crystal, symmetry, case, theory, remark, result
cubic gallium(III) arsenide, #216, "Ga vacancy at the As core of the 60° perfect dislocation, Burgers vector 1/2⟨110⟩, line along ⟨110⟩, glide plane (111), core structure: glide set, with a 5/7 ring and a single period, one defect per 16.0 Å of line", HSE06 on r²SCAN geometries, not checked against measurements, "equilibrium charge state q at the dislocation core for E_F = E_VBM + E_g/2 1 e; stable q (bulk site, E_F − E_V = E_g/2) -2 e; bulk defect level (+3/+1) above E_v 0.19 eV; bulk defect level (+1/-2) above E_v 0.51 eV; bulk defect level (-2/-3) above E_v 0.71 eV"
cubic germanium, #227, "Al_Ge at a Lomer edge dislocation, Burgers vector 1/2⟨110⟩, line along ⟨110⟩, glide plane (001), core structure: 5/7 ring, one defect per 16.1 Å of line", HSE06 on r²SCAN geometries, not checked against measurements; an electronic state is unsure; the crystal between the cell's cores is strongly sheared, "most stable charge state at the dislocation core with the Fermi level 12% of the way up the gap -1 e; thermodynamically stable defect charge state in bulk, E_F at 12% of the band gap above the VBM -1 e"
cubic silicon carbide, #216, "sodium interstitial at the C-core 30-degree Shockley partial, Burgers vector 1/6⟨112⟩, line along ⟨110⟩, glide plane (111), core structure: glide set, with its core atoms paired along the line, one defect per 12.3 Å of line", HSE06 on r²SCAN geometries, not checked against measurements, "equilibrium charge state q at the dislocation core for E_F = E_VBM + E_g/2 1 e; stable q (bulk site, E_F − E_V = E_g/2) 1 e"
cubic silicon, #227, "Pd interstitial at the 90° Shockley partial dislocation, Burgers vector 1/6⟨112⟩, line along ⟨110⟩, glide plane (111), core structure: glide set, with the single-period reconstruction, one defect per 15.4 Å of line", HSE06 on r²SCAN geometries, not checked against measurements, "equilibrium charge state q at the dislocation core for E_F = E_VBM + E_g/2 0.00 e; stable q (bulk site, E_F − E_V = E_g/2) 0.00 e"
hexagonal gallium(III) nitride, #186, "scandium on the gallium sublattice at a threading edge dislocation with b = 1/3⟨11-20⟩, Burgers vector 1/3⟨11-20⟩, line along [0001], glide plane (1-100), core structure: 8 ring, one defect per 10.4 Å of line", HSE06 on r²SCAN geometries, not checked against measurements, "equilibrium charge state q at the dislocation core for E_F = E_VBM + E_g/2 0.00 e; stable q (bulk site, E_F − E_V = E_g/2) 0.00 e"